Calculated properties

When InGa3Al4As8 (C2) (at 1.5 GPa) is calculated with HSE, the conduction-band effective mass is 0.18 m_e.